DFT results

We ran PBEsol0 on the neutral S vacancy (VS) (site 3 of 3) in S3Se4Sn4Te [Pm] (24-atom cell) and found that its theoretical width of the largest electronic gap close to EF is 0.959 eV and its theoretical ε(lowest unoccupied) − ε(highest occupied) is 0.959 eV.
When RhV (100) [Cmmm] (11.5 Å film) is calculated with r2SCAN, the ⟨dNN⟩ is 2.439 Å, the slab thickness between the outermost nuclei is 10.75 Å and the shortest interatomic contact is 2.225 Å.
When CoPtZr4 [P4/mcc] is calculated with PET-OMat-S (machine-learned potential), the mean atomic volume is 19.5 Å³/atom.
We ran HSE06 on In at the Hg position (InHg) (site 2 of 2) in CdHg3Te8Zn4 [Pmm2] (1 in 6) and found that its theoretical width of the largest electronic gap close to EF is 0.865 eV and its theoretical ε(lowest unoccupied) − ε(highest occupied) is 0.000 eV.
When Co5Pt7 [Cm] is calculated with r2SCAN, the electronic density of states near the Fermi level (within about 0.4 eV) is 0.753 states/eV per atom, the spin polarisation in the vicinity of the Fermi level is -44.15 % and the maximum atom-resolved spin moment is 2.242 μB.
We ran PBEsol on Ca4Zn3In [Fmmm] and found that its mean atomic volume is 24.7 Å³/atom.
We ran r2SCAN on As at the N position (AsN) (site 4 of 4) in C3N4Nb4W3 [P3m1] (8.33% As) and found that its length of lattice vector a is 2.964 Å, its cell length c is 20.28 Å, its average nearest-neighbor distance at the 6-coordinate dopant site is 2.406 Å and its change in average atomic volume is 2.832 %.
When the neutral Ga vacancy (VGa) in CaGa2Pd4Y [P-6m2] (32-atom cell) is calculated with HSE06, the electronic density of states near the Fermi level (within about 0.4 eV) is 0.371 states/eV per atom.
We ran PET-OMat-S (machine-learned potential) on Al2Rh3W (110) [P4/mmm] (12.1 Å film) and found that its specific surface energy is 2.18 J/m^2.
We ran r2SCAN on lead monoxide (001) [P212121] (13.0 Å film) and found that its EA is 2.69 eV.
We ran HSE06 on Ir7Rh3 [P-1] and found that its electronic density of states near the Fermi level (within about 0.4 eV) is 0.771 states/eV per atom.
When Sc8N5 [R-3m] is calculated with r²SCAN-L, the electronic density of states near the Fermi level (within about 0.4 eV) is 0.450 states/eV per atom.